Computed values

We ran PBEsol+DMFT on TiZrBi [I4/mmm] and found that its maximum dynamically screened moment of a d shell in the paramagnetic state is 0.534 μB, its largest instantaneous d-shell moment m_inst is 1.772 μB and its mass enhancement m*/m is 1.279.

When ZrMo₃C₄ [I4/mmm, #139] is calculated with PBEsol, the single-crystal elastic constant C33 is 694.8 GPa, the single-crystal elastic constant C44 is 89.73 GPa, the ν_VRH is 0.296, the polycrystalline P-wave velocity is 7.970 km/s, the transverse elastic wave velocity in the polycrystal is 4.287 km/s and the θ_D^el is 646.9 K.

We ran HSE06 on NbMoSe₃Te [P3m1, #156] and found that its average DOS within approximately ±0.2 eV of the Fermi level is 0.089 states/eV per atom, its spin polarization P close to the Fermi level is -49.83 % and its maximum site-projected spin moment is 0.601 μB.

We ran PBEsol on ordered AlP₀.₂₅As₀.₂₅Sb₀.₅ [Amm2, #38] and found that its polycrystalline P-wave velocity is 5.413 km/s, its transverse elastic wave velocity in the polycrystal is 3.028 km/s and its θ_D^el is 342.4 K.